Within r2SCAN+U, La2ZnCrO6 in P-1, no. 2 is found to have an electrons per atom (filled shells, Cr 3d) of 3.9, a band centre from the valence band top (filled shells, Cr 3d) of -2.92 eV, an electrons per atom (filled shells, O 2p) of 4.9 and a band centre from the valence band top (filled shells, O 2p) of -2.61 eV.
Within r2SCAN meta-GGA, Ca2FePt3Ge4 in P-4m2 is found to have an electrons per atom (filled shells, Fe 3d) of 6.7, a band centre from the Fermi level (filled shells, Fe 3d) of -2.71 eV, an electrons per atom (filled shells, Pt 5d) of 9.0, a band centre from the Fermi level (filled shells, Pt 5d) of -4.00 eV, an electrons per atom (filled shells, Ge 4s) of 1.5 and a band centre from the Fermi level (filled shells, Ge 4s) of -9.09 eV.
Within r2SCAN+rVV10, BaSrZnTe3 in Pnma, no. 62 is found to have an electrons per atom (filled shells, Te 5p) of 5.3 and a band centre from the valence band top (filled shells, Te 5p) of -1.65 eV.
SrAu(SeO3)2 in C2/c, no. 15 was studied in r2SCAN meta-GGA, where its electrons per atom (filled shells, Au 5d) equals 9.2, its band centre from the valence band top (filled shells, Au 5d) equals -3.58 eV, its electrons per atom (filled shells, Se 4p) equals 2.1, its band centre from the valence band top (filled shells, Se 4p) equals -5.98 eV, its electrons per atom (filled shells, O 2p) equals 4.9 and its band centre from the valence band top (filled shells, O 2p) equals -3.91 eV.
Within r2SCAN meta-GGA, Sc7Ga2Te2 in Imm2, no. 44 is found to have an electrons per atom (filled shells, Sc 3d) of 1.9, a band centre from the Fermi level (filled shells, Sc 3d) of -1.51 eV, an electrons per atom (filled shells, Ga 4s) of 1.3, a band centre from the Fermi level (filled shells, Ga 4s) of -6.52 eV, an electrons per atom (filled shells, Ga 4p) of 2.9 and a band centre from the Fermi level (filled shells, Ga 4p) of -1.83 eV.
BaSrYNbO6 in P-1, no. 2 was studied in r2SCAN meta-GGA, where its electrons per atom (filled shells, Ba 5p) equals 5.9, its band centre from the valence band top (filled shells, Ba 5p) equals -10.28 eV, its electrons per atom (filled shells, Y 4d) equals 1.3, its band centre from the valence band top (filled shells, Y 4d) equals -2.18 eV, its electrons per atom (filled shells, Nb 4d) equals 2.5 and its band centre from the valence band top (filled shells, Nb 4d) equals -3.10 eV.
Within r2SCAN meta-GGA, Cu3Au3Zn8 in P-1, no. 2 is found to have an electrons per atom (filled shells, Cu 3d) of 9.8, a band centre from the Fermi level (filled shells, Cu 3d) of -3.10 eV, an electrons per atom (filled shells, Au 5d) of 9.8, a band centre from the Fermi level (filled shells, Au 5d) of -5.00 eV, an electrons per atom (filled shells, Zn 3d) of 10 and a band centre from the Fermi level (filled shells, Zn 3d) of -7.75 eV.
Within r2SCAN meta-GGA, Cs2TeO2F4 in C2/m, no. 12 is found to have an electrons per atom (filled shells, Cs 5p) of 6.0, a band centre from the valence band top (filled shells, Cs 5p) of -5.74 eV, an electrons per atom (filled shells, Te 5s) of 0.7, a band centre from the valence band top (filled shells, Te 5s) of -9.10 eV, an electrons per atom (filled shells, Te 5p) of 1.2 and a band centre from the valence band top (filled shells, Te 5p) of -5.32 eV.
C12H12Cl4CuN2 in P-1 was studied in r2SCAN+rVV10, where its electrons per atom (filled shells, C 2p) equals 2.6, its band centre from the valence band top (filled shells, C 2p) equals -5.46 eV, its electrons per atom (filled shells, Cl 3p) equals 5.6 and its band centre from the valence band top (filled shells, Cl 3p) equals -1.81 eV.
C18H18Br2O10 in P-1, no. 2 was studied in r2SCAN+rVV10, where its electrons per atom (filled shells, Br 4p) equals 5.0 and its band centre from the valence band top (filled shells, Br 4p) equals -2.65 eV.
CaPt2GaGe in P4/nmm, no. 129 was studied in r2SCAN meta-GGA, where its electrons per atom (filled shells, Pt 5d) equals 9.1, its band centre from the Fermi level (filled shells, Pt 5d) equals -3.88 eV, its electrons per atom (filled shells, Ga 4s) equals 1.2, its band centre from the Fermi level (filled shells, Ga 4s) equals -6.81 eV, its electrons per atom (filled shells, Ga 4p) equals 2.3 and its band centre from the Fermi level (filled shells, Ga 4p) equals -3.65 eV.
Within r2SCAN+U, LiVO(PO4)·2H2O in Cmce, no. 64 is found to have an electrons per atom (filled shells, O 2p) of 5.0 and a band centre from the valence band top (filled shells, O 2p) of -4.63 eV.
Within r2SCAN meta-GGA, Tl2(PF6)Cl in R-3m, no. 166 is found to have an electrons per atom (filled shells, Cl 3p) of 5.5, a band centre from the valence band top (filled shells, Cl 3p) of -0.80 eV, an electrons per atom (filled shells, F 2p) of 5.5 and a band centre from the valence band top (filled shells, F 2p) of -4.75 eV.
Within r2SCAN meta-GGA, La2Cu3AlGe4 in P-4m2, no. 115 is found to have an electrons per atom (filled shells, La 5d) of 2.2, a band centre from the Fermi level (filled shells, La 5d) of -3.04 eV, an electrons per atom (filled shells, La 4f) of 0.2, a band centre from the Fermi level (filled shells, La 4f) of -1.99 eV, an electrons per atom (filled shells, Cu 3d) of 9.7 and a band centre from the Fermi level (filled shells, Cu 3d) of -3.65 eV.
Within r2SCAN+rVV10, SrSe in R3m is found to have an electrons per atom (filled shells, Se 4p) of 5.5 and a band centre from the valence band top (filled shells, Se 4p) of -1.26 eV.
HfZrCoNi in F-43m, no. 216 was studied in r2SCAN meta-GGA, where its electrons per atom (filled shells, Ni 3d) equals 8.8 and its band centre from the Fermi level (filled shells, Ni 3d) equals -2.33 eV.